Computed values

[r2SCAN+rVV10//rev-vdW-DF2] surface reaction NH3* → NH2* + H* over Ru(10-15) in the presence of 1.8 adsorbed acac groups per nm², 1.69 nm² cell, acac: acetylacetonate (remark: the same calculation in rev-vdW-DF2 missed its lab check on clean surfaces' barriers; any barrier to entering the layer is left out): energy of the activated complex relative to the reactant in the gas phase = -0.65 eV
[RPBE//rev-vdW-DF2] the reaction chd* → cyclo[CH2CHCHCHCHCH]* + H* on Rh(111) precovered with 1.9 (EtCp) per nm², 1.57 nm² cell, chd: 1,3-cyclohexadiene (remark: any barrier to entering the layer is left out): energy of the activated complex relative to the reactant in the gas phase = 0.23 eV
[r2SCAN+rVV10//rev-vdW-DF2] loss of one H atom from adsorbed N2H4 to the Mo(321) surface, leaving NH2NH* and H*, at a N(CH3)2 precoverage of 3.6 per nm², slab cell with a surface area of 1.11 nm² (remark: the same calculation in rev-vdW-DF2 missed its lab check on clean surfaces' barriers; any barrier to entering the layer is left out): energy of the activated complex relative to the reactant in the gas phase = -0.86 eV
[RPBE//rev-vdW-DF2] reaction Ir(C2H4)2(acac)* → Ir(CH3C(O)CC(CH3)O)(C2H4)2* + H* on Ir(211) precovered with 2.2 B per nm², 1.82 nm² cell, acac: acetylacetonate: energy of the activated complex relative to the reactant in the gas phase = 0.29 eV, ΔE_TS relative to the clean surface (gas-phase reference for both) = 0.19 eV
[rev-vdW-DF2] RuCl2(CO)3* dissociation into RuCl(CO)3* and Cl* on Al-terminated RuAl(100) with 13.0 preadsorbed H atoms per nm², slab cell with a surface area of 1.07 nm² (remark: this method missed its lab check on clean surfaces' barriers; the layer rearranges into a higher form than its reference, and a lower one may exist; any barrier to entering the layer is left out): energy of the activated complex relative to the reactant in the gas phase = -4.53 eV